| crystal | space group | method | remark | highest Γ-point phonon frequency [1/cm] |
|---|---|---|---|---|
| As3BGa2 | Imm2 | PBE | without LO-TO splitting | 588 |